Formula, Symmetry, System, Functional, Result
YPt₆Sb, "P4/mmm, No. 123", 121Sb Mössbauer spectrum, r2SCAN meta-GGA, Sb Mössbauer isomer shift with respect to InSb 0.66 mm/s; Sb quadrupole interaction eQV_zz -0.12 mm/s; Vzz at the Sb nucleus 0.28 ×10²¹ V/m²; quadrupole asymmetry parameter for antimony 0.00
Pd₈GaSb₂, "C2/m, No. 12", 121Sb Mössbauer spectrum, r2SCAN meta-GGA, Sb Mössbauer isomer shift with respect to InSb 1.58 mm/s; Sb quadrupole interaction eQV_zz -2.35 mm/s; Vzz at the Sb nucleus 5.35 ×10²¹ V/m²; quadrupole asymmetry parameter for antimony 0.30
Rb₂AgSb, "Cmcm, No. 63", 121Sb Mössbauer spectrum, r²SCAN+rVV10, Sb Mössbauer isomer shift with respect to InSb 1.08 mm/s; Sb quadrupole interaction eQV_zz 4.03 mm/s; Vzz at the Sb nucleus -9.20 ×10²¹ V/m²; quadrupole asymmetry parameter for antimony 0.71
PbSb2O6-type strontium metaantimonate, "P-31m, No. 162", 121Sb Mössbauer spectrum, r2SCAN meta-GGA, Sb Mössbauer isomer shift with respect to InSb 7.99 mm/s; Sb quadrupole interaction eQV_zz -1.75 mm/s; Vzz at the Sb nucleus 4.00 ×10²¹ V/m²; quadrupole asymmetry parameter for antimony 0.00
MgCo2SbO6, R3, 121Sb Mössbauer spectrum, r2SCAN meta-GGA, Sb Mössbauer isomer shift with respect to InSb 7.22 mm/s; Sb quadrupole interaction eQV_zz -1.25 mm/s; Vzz at the Sb nucleus 2.85 ×10²¹ V/m²; quadrupole asymmetry parameter for antimony 0.00
MgNi₄Sb, "F-43m, No. 216", 121Sb Mössbauer spectrum, r2SCAN meta-GGA, Sb Mössbauer isomer shift with respect to InSb 0.65 mm/s; Sb quadrupole interaction eQV_zz 0.00 mm/s
palladium(II) hexafluoroantimonate (PdSb₂F₁₂), "P-1, No. 2", 121Sb Mössbauer spectrum, r²SCAN+rVV10, Sb Mössbauer isomer shift with respect to InSb 9.40 mm/s; Sb quadrupole interaction eQV_zz 3.83 mm/s; Vzz at the Sb nucleus -8.73 ×10²¹ V/m²; quadrupole asymmetry parameter for antimony 0.89
Pd₆Sn₂Sb, "P-62m, No. 189", 121Sb Mössbauer spectrum, r2SCAN meta-GGA, Sb Mössbauer isomer shift with respect to InSb 1.41 mm/s; Sb quadrupole interaction eQV_zz -4.95 mm/s; Vzz at the Sb nucleus 11.3 ×10²¹ V/m²; quadrupole asymmetry parameter for antimony 0.00
YbAuSb, "P6₃mc, No. 186", 121Sb Mössbauer spectrum, r2SCAN meta-GGA, Sb Mössbauer isomer shift with respect to InSb 1.09 mm/s; Sb quadrupole interaction eQV_zz 0.72 mm/s; Vzz at the Sb nucleus -1.65 ×10²¹ V/m²; quadrupole asymmetry parameter for antimony 0.00
La5Sb2, C2/c, 121Sb Mössbauer spectrum, r²SCAN+rVV10, Sb Mössbauer isomer shift with respect to InSb 1.31 mm/s; Sb quadrupole interaction eQV_zz -3.15 mm/s; Vzz at the Sb nucleus 7.19 ×10²¹ V/m²; quadrupole asymmetry parameter for antimony 0.61
BaPd₂GaSb, "P4/nmm, No. 129", 121Sb Mössbauer spectrum, r2SCAN meta-GGA, Sb Mössbauer isomer shift with respect to InSb 0.88 mm/s; Sb quadrupole interaction eQV_zz -4.13 mm/s; Vzz at the Sb nucleus 9.42 ×10²¹ V/m²; quadrupole asymmetry parameter for antimony 0.00
GaMoSbO₆, "P4₂nm, No. 102", 121Sb Mössbauer spectrum, r2SCAN meta-GGA, Sb Mössbauer isomer shift with respect to InSb 7.15 mm/s; Sb quadrupole interaction eQV_zz -2.13 mm/s; Vzz at the Sb nucleus 4.85 ×10²¹ V/m²; quadrupole asymmetry parameter for antimony 0.34